Ag₂ZnSiSSe₃ (No. 1) / r2SCAN meta-GGA / configurational energy relative to the ordered Cm structure containing 67% unlike pairs: -34.97 meV per atom